First-principles data

## zinc-blende InP in F-43m, Mg on In's site next to P on In's site, charge 0, spin 1/2, about C1 symmetry, nucleus: P with 3 In at 2.56 to 2.57 Å and 1 P at 2.64 Å, with the most spin
r2SCAN on HSE06 geometries results
remark: the isotropic part lacks core polarization
³¹P Fermi contact hyperfine constant: 773 MHz
axial hyperfine parameter b of phosphorus-31 (with A∥ = a + 2b): 103 MHz

## gallium phosphide (GaP), Hg_{Ga}, charge 0, spin 1/2, about Cs symmetry, nucleus: P with 3 Ga at 2.33 to 2.34 Å and 1 Hg at 2.54 Å, with the most spin
HSE06 results
remark: probably depends on the cell's size; sensitive to the k-mesh; the isotropic part lacks core polarization
³¹P Fermi contact hyperfine constant: 69.4 MHz
axial hyperfine parameter b of phosphorus-31 (with A∥ = a + 2b): 79.9 MHz

## ZrSiO4 in I41/amd, P on Si's site next to interstitial H, charge -1, spin 1/2, about C1 symmetry, nucleus: P with 1 H at 1.38 Å and 4 O at 1.58 to 1.71 Å, part of the defect, 3.83 Å from the atom with the most spin
r2SCAN on HSE06 geometries results
remark: this charge is never the stable one; the isotropic part lacks core polarization
³¹P Fermi contact hyperfine constant: 11.3 MHz
axial hyperfine parameter b of phosphorus-31 (with A∥ = a + 2b): 3.81 MHz